DFT results

At the one-shot HSE06 on r2SCAN+rVV10 orbitals and geometries level, a free-standing (110) film of 6 cation layers cut from rutile (P42/mnm) TiO2 (2×1 cell, bare, doped with 2 Sc for Ti and 1 O vacancy per 38 Å² cell, dopants in the outermost cation layer) (remark: not checked against measurements) shows a solution energy (taking up bixbyite Sc2O3 and giving off rutile TiO2) of 0.755 eV per Sc.